DFT results

isotropic Eliashberg theory in r2SCAN run on lithium copper silicide Li5CuSi2 [P-4m2] finished: superconducting critical temperature T_c from the isotropic Eliashberg equations = 0.2 K
the Bethe-Salpeter equation (on r2SCAN's bands) run on AlIBr4 [C2] finished: BSE-calculated electron–hole binding energy of the lowest-lying spin-singlet exciton = 1.800 eV, E(first bright exciton) − E(S_1) = 1304 meV, total oscillator strength of the lowest bright exciton = 0.19 per nm³, first bright exciton's oscillator strength in its most strongly absorbed polarisation = 0.6 per nm³, energy of the lowest singlet exciton relative to the lowest triplet = 663.8 meV
HSE run on HgB4N4 [P-6m2] finished: computed VBM–CBM gap = 4.39 eV
HSE run on NiGeS [R3] finished: computed smallest direct gap = 0.75 eV
r²SCAN run on LiLa2O2(PO4) [P2/c] finished: V/N = 13.5 Å3/atom
a learned potential, quasi-harmonic to first order, on a structure that the potential relaxed and DFT didn't run on NiIn intermetallic [Pm-3m] finished: α_L (directional avg., 300 K, ML potential) = 16.3 ×10⁻⁶ K⁻¹, mean linear thermal expansion coefficient from 300 to 1000 K predicted by a machine-learning potential = 16.7 ×10⁻⁶ K⁻¹, Grüneisen γ (300 K, ML potential) = 2.41, MLIP-predicted isochoric thermal pressure coefficient at 300 K = 6.38 MPa/K, a-axis CTE at 300 K (MLIP) = 16.3 ×10⁻⁶ K⁻¹, α_b (300 K, MLIP) = 16.3 ×10⁻⁶ K⁻¹
r²SCAN run on caesium tetrafluoroaluminate [P-62m] finished: volumetric mass density = 4.07 g/cc, energy relative to competing phases = -15 meV atom⁻¹, crystal binding energy relative to isolated atoms = 4.95 eV/atom
r²SCAN run on calcium niobium oxide CaNbO3 [Imma] finished: V/N = 12.3 Å3/atom